Simulation summary

At the PBE0-D3(BJ) level, the gas-phase reaction AlMe2(NHMe) → AlHMe2 + HN=CH2 shows a transition-state imaginary wavenumber (magnitude) of 288 cm-1, a d(C-H) of the breaking bond in the transition state of 2.028 Å, a d(Al-N) of the breaking bond in the transition state of 2.043 Å and an Al-H distance of the forming bond at the TS of 1.674 Å.
According to r2SCAN ΔSCF on r2SCAN+rVV10 geometries, a surface Al atom (bonded to 3 O, and to C of the adsorbate; 0.6 Å above the adsorbate-free surface's top heavy atom; one of 2 alike) beside reacted AlMe3 (split into CH3Al (on O) and 2 × CH3 (on Al)) on Al₂O₃(0001) (α phase, clean surface) (θ = 0.73 nm⁻²) (remark: its lab check passed, but had no case like this; other products may be lower) has an Al 2p3/2 BE shift from the substrate signal of -1.13 eV, an Al 2p3/2 initial-state shift vs. the substrate line of -1.41 eV and a final-state relaxation term in BE(Al 2p3/2) − BE(substrate Al 2p3/2) of 0.28 eV.
According to r2SCAN + Kubo-Greenwood on PBEsol geometries, the amorphous phase of Sc₈₀Al₂₀ (quenched from the melt, no thermal motion) (remark: this method missed its lab check on glasses; a learned potential made the glass) has a ρ_res of 233 uOhm cm.
At the HSE level, a vacancy of Si in α-quartz SiO2 (P3221) (net spin 0 μB at charge 0 and 1 μB at charge -1, in a metastable form at charge -1) (remark: one charge is never the lowest (negative U)) shows a ΔQ in the one-dimensional configuration coordinate diagram (0/-1) of 7.86 amu^½ Å and a largest atomic displacement between the 0 and -1 charge states of 1.32 Å.
According to LAK with a full core hole on r2SCAN geometries, an O atom (of a hydroxyl; neighbours Ga at 1.89 Å (which has 4 O), Zn at 2.00 Å (4 O), In at 2.48 Å (6 O); H at 1.017 Å; 1.02 Å from the defect) at interstitial H (charge +1; as a hydroxyl; nearest metals Zn at 2.4 Å, In at 2.6 Å, Ga at 2.6 Å, In at 2.8 Å and In at 2.9 Å) in InGaZnO₄ quenched into the amorphous state at 270 K ps⁻¹ (spectrum broadened by 1 eV, photon energies calibrated using the experimental ZnO peak) (remark: not checked against measurements; a learned potential made the glass) has an O K-edge XANES peak height (absolute cross section, peak 1 of 2) of 1.10 Mb and a σ_peak (O K-edge, 2nd of 2 peaks) of 1.38 Mb.
At the HSE06-D3(BJ)//r2SCAN+rVV10 level, the etch step (*Si)2(*SiBr)SiBr + H(g) → Si-H-Si, with the radical bridging the two atoms whose bond has parted (H• breaking the Si-Si dimer bond) on (2×1)-reconstructed Si(100) carrying one Br on every dimer atom (1.18 nm² surface cell) (remark: not checked against measurements; the product isn't quite the equation's) shows a reaction energy from the separated reactants to the product, at the best site found of -1.18 eV.
According to B3LYP-D4/C-PCM, the aqueous cleavage of the Ga-O bond of Ga(OH)2(H2O)-OZn(OH)(H2O)2 (a cluster model of an oxide of In, Ga, Zn or Sn, such as IGZO or ITO) by HF with H3O⁺ (route starting with metal binding of the new group, in 1 M pre-associated etchant with 3 extra explicit solvent waters) (remark: this method missed its lab check; the metal has fewer neighbors than in many solids, so may react far more easily than its film; the metal may hold too few waters; ωB97M-V's barriers on metals are below measured ones; forms with a further bridge, which can be much lower, were left out) has a ΔG(lower → upper point) at T = 25 °C using the barrier-determining pair from ωB97M-V of 63.3 kJ mol⁻¹.
According to ωB97M-V without VV10//ωB97X-D3(BJ), gaseous SiH2(nBu) (name: butyldihydridosilicon) (remark: not checked against measurements) has a mean electronic polarisability at zero frequency of 12.5 Å^3.
At the rev-vdW-DF2 level, Ni(PF3)2 adsorbed on Ni/Si-terminated NiSi(111) (remark: this method missed its lab check) shows a reaction energy to form it from solid nickel and gaseous HF, PH₃ and H₂ of -5.33 eV.
According to r2SCAN-D4//ωB97X-D3(BJ), the gas-phase ion-pair formation e⁻ + Hf(NMe2)(OMe) → Hf(NMe2)⁺ + OCH3⁻ + e⁻ (remark: not checked against measurements) has a thermochemical reaction threshold ΔE(0 K) of 9.35 eV.
According to r²SCAN, the fcc Ir(111) – a-TaN – fcc Ir(111) junction, a-TaN melt-quenched and about 10 Å thick (lowest in energy of 3 small cells sampled, bottom-to-top listing, close-packed rows in parallel, both electrodes aligned) (remark: this method missed its lab check; a learned potential made the glass; the film is partly ordered) has a rigid work of separation at the weakest rigid cut of 3.73 J/m^2, a relaxed work of separation at the weakest rigid cut of 3.50 J/m^2, an unrelaxed separation work between the underlying Ir and the TaN of 6.76 J/m^2 and a rigid work of adhesion of the TaN/top Ir interface of 6.81 J/m^2.
According to HSE, arsenic replacing silicon (As_Si) in β-silicon nitride (P6₃/m, No. 176) (Q = 0, S = 1/2, point group ~Cs) (remark: this charge is never the stable one) has a total spin population on the As atoms of 0.30 electrons, a total spin population on the N atoms of 0.61 electrons and a total spin population on the Si atoms of 0.09 electrons.